| Formula | Case | Theory | Remark | Zero-point part of the Gibbs energy barrier at 25 °C [kJ/mol] | Thermal enthalpy part of the Gibbs energy barrier at 25 °C [kJ/mol] |
|---|---|---|---|---|---|
| the aqueous cleavage of the Si-Br bond of Si(SiH3)3-Br (a cluster model of silicon after a halogen's etch) by acid hydrolysis with H3O⁺ | 3 further explicit waters, etchant at 1 mol/L, associative path | ωB97M-V/SMD//B3LYP-D4 | this method missed its lab check; rough, as its top isn't a saddle; probably too high, as the hydronium must stay beside the bond | 5.4 | -5.2 |